Simulation summary

At the DFT-HSE06 level, Y substituting for Al at the (10-14) twin boundary in corundum Al2O3 (in charge state 0, with 0.67 nm² of boundary area per solute atom) (remark: not checked against measurements) shows a segregation energy from a substitutional site in bulk Al2O3 (negative if bound) (most stable site) of -2.12 eV.